First-principles data

crystal, case, method, remark, "Hf 4f7/2 binding energy (referenced to the vacuum level of the adsorbate-free surface, calibrated to one measured line) [eV]"
aminated (001) surface of monoclinic HfO₂ with 3.8 bridging NH₂ and 3.8 bridging OH groups per nm², "surface Hf atom (bonded to 5 O and N, and to Cl of the adsorbate; 1.3 Å below the adsorbate-free surface's top heavy atom; one of 2 alike) beside intact adsorbed HfCl4, coverage 0.95 per nm²", r2SCAN ΔSCF on r2SCAN+rVV10 geometries, "its lab check passed, but had no case like this; the surface is metastable, as it has a lower form; its calibration, in a metal, may not carry over; less sure for a transition metal in a compound", 20.56